{"formula": "Al1 N1", "case": "complex formed by Be replacing Al and Li replacing Al (Be_Al–Li_Al), charge -1, spin 1, about C1 symmetry, nucleus: N with 3 Al at 1.89 to 1.90 Å and 1 Li at 2.30 Å, 3.44 Å from the atom with the most spin", "xc": "r2SCAN on HSE06 geometries", "remark": "in a test radical the isotropic part was over 25% off the all-electron value", "¹⁴N Fermi contact hyperfine constant [MHz]": 19.7, "¹⁴N anisotropic hyperfine constant b (A∥ = a + 2b) [MHz]": 15.7}